With r2SCAN, we obtain for Ti<sub>6</sub>GaSi [P-6m2] an incompressibility of 134 GPa. Calculations on TbBiSe<sub>3</sub> [R3m] with r2SCAN+D4 yield an incompressibility of 31 GPa. Calculations on Co<sub>3</sub>Si [P6<sub>3</sub>/mmc] with r2SCAN yield an incompressibility of 217 GPa. Calculations on MoHg<sub>8</sub>As<sub>7</sub>P<sub>8</sub> [P1] with r2SCAN+rVV10 yield an incompressibility of 31 GPa. Calculations on CuUF<sub>6</sub> [R-3] with r2SCAN+rVV10 yield an incompressibility of 24 GPa. With r2SCAN, we obtain for ScAsS [Pnma] an incompressibility of 54 GPa. Calculations on Na<sub>2</sub>Cu<sub>4</sub>S<sub>3</sub> [C2/m] with r2SCAN yield an incompressibility of 56 GPa. Calculations on Mn<sub>4</sub>FeAl<sub>5</sub> [P4/mmm] with r2SCAN yield an incompressibility of 105 GPa. Calculations on Magnéli phase V5O9 [P-1] with r2SCAN+rVV10 yield an incompressibility of 219 GPa. Calculations on Sr<sub>2</sub>CoSi<sub>2</sub>O<sub>7</sub> [P-42<sub>1</sub>m] with r2SCAN yield an incompressibility of 97 GPa. Calculations on ordered Ba<sub>0.75</sub>Sr<sub>0.25</sub>CrP<sub>2</sub>O<sub>8</sub> [C2/m] with r2SCAN+U yield an incompressibility of 75 GPa. With r2SCAN+rVV10, we obtain for CsSnS<sub>3</sub> [P-1] an incompressibility of 19 GPa. With r2SCAN+rVV10, we obtain for AgCuMgSnTe<sub>4</sub> [I-4] an incompressibility of 46 GPa. With r2SCAN, we obtain for Mg<sub>2</sub>Pt<sub>5</sub>Ge [Cmmm] an incompressibility of 189 GPa. Calculations on Ag<sub>2</sub>HgSiSeS<sub>3</sub> [Pc] with r2SCAN yield an incompressibility of 53 GPa. With r2SCAN+U, we obtain for BaMn<sub>2</sub>Fe<sub>4</sub>O<sub>11</sub> [Cc] an incompressibility of 167 GPa. Calculations on NdAuIn [P-62m] with r2SCAN yield an incompressibility of 86 GPa. Calculations on Nb<sub>2</sub>SnB [P6<sub>3</sub>/mmc] with r2SCAN yield an incompressibility of 160 GPa. Calculations on Nb<sub>3</sub>S<sub>4</sub> [P6<sub>3</sub>/m] with r2SCAN+rVV10 yield an incompressibility of 99 GPa. With r2SCAN, we obtain for Ni25Si9 [P-3] an incompressibility of 225 GPa. With r2SCAN, we obtain for Rh<sub>3</sub>Al<sub>4</sub> [R-3m] an incompressibility of 173 GPa. With r2SCAN+U, we obtain for SrNi<sub>4</sub>O<sub>8</sub> [R-3m] an incompressibility of 102 GPa. With r2SCAN+rVV10, we obtain for La<sub>3</sub>PtSn [Pnma] an incompressibility of 58 GPa. With r2SCAN, we obtain for ErZr<sub>2</sub>Fe<sub>9</sub> [R-3m] an incompressibility of 141 GPa.